When SnGe2O6 in C2 ((010) in-plane biaxial strain of +1%) is calculated with PBE0@PBE, the calculated direct band gap is 5.171 eV. When InGaPSb in Pmm2 ((001) in-plane biaxial strain of +2%) is calculated with B3PW91 (remark: doubtful: the run may have ended in a false, metastable or unconverged electronic or spin state), the calculated direct band gap is 0.267 eV. We ran GW (G0W0@PBE) on zinc-blende InP in F-43m (-3% biaxial strain in the (001) plane) and found that its calculated direct band gap is 1.253 eV. As measured, unstrained InP (zincblende, F-43m) has a band gap of 1.41 eV (0 K). We ran r²SCAN on cubic CaZrO3 in Pm-3m (at 3 GPa) and found that its calculated direct band gap is 4.231 eV.